{"formula": "ZnO (zinc(II) oxide)", "case": "N interstitial, charge state +1, 2 unpaired electrons, free-carrier scattering neglected, defect concentration 1 × 10²⁰ cm⁻³", "xc": "HSE06 (partly with r2SCAN force constants) + T-matrix and Boltzmann transport", "remark": "the same calculation in r2SCAN missed its lab check on dopants that give free carriers; the defect's scattering is probably a little low; leaves out scattering by the defect's spin or reorientation; from a small supercell, whose images affect the defect strongly; the longest shear waves are probably too slow", "average rate of phonon scattering by defects at 0.5 THz [ns⁻¹]": 0.018, "average rate of phonon scattering by defects at 1 THz [ns⁻¹]": 0.25}